rhombohedral Ca$_{2}$O$_{6}$PuSr [R3, No. 146] by r2SCAN -> magnitude of the spin contribution to the plutonium magnetic moment in the presence of SOC 1.88 Bohr magnetons, spin contribution to the total magnetic moment with SOC 1.88 μB per formula unit
Mn2Co2RhPtAl2 [P-4m2] by r2SCAN -> magnitude of the spin contribution to the manganese magnetic moment in the presence of SOC 3.46 Bohr magnetons, magnitude of the spin contribution to the cobalt magnetic moment in the presence of SOC 1.30 Bohr magnetons, magnitude of the spin contribution to the rhodium magnetic moment in the presence of SOC 0.25 Bohr magnetons, magnitude of the spin contribution to the platinum magnetic moment in the presence of SOC 0.19 Bohr magnetons, spin contribution to the total magnetic moment with SOC 9.27 μB per formula unit
hexagonal B$_{4}$FeTa [P6/mmm, No. 191] by r2SCAN -> magnitude of the spin contribution to the iron magnetic moment in the presence of SOC 2.76 Bohr magnetons
trigonal MnO$_{6}$PtSr [P312, No. 149] by r2SCAN -> magnitude of the spin contribution to the manganese magnetic moment in the presence of SOC 2.28 Bohr magnetons, magnitude of the spin contribution to the platinum magnetic moment in the presence of SOC 0.45 Bohr magnetons